DFT results

With r2SCAN+D4, we obtain for monoclinic BaSrMgP2 [Cm] a direction-averaged hole mass mh (harmonic mean) of 0.587 m_0 and a highest zone-center phonon frequency of the computed cell of 312.5 cm-1.